With r²SCAN, we obtain for Pd3AgS4 [#84] a modulus of rigidity of 26 GPa and a tensile modulus of 72 GPa.